With DFT (r2SCAN), we obtain for Sc17CO6N10 (space group C2/m, No. 12) a ratio of the second-greatest to the greatest of the three principal plasma energies of 0.86, a share of sunlight that a flat surface absorbs of 45 %, a transmittance of daylight through a film 200 nm thick of 24 %, a reflectance at 555 nm of 5 % and a contrast of the reflectance between polarisations at 555 nm of 3 points.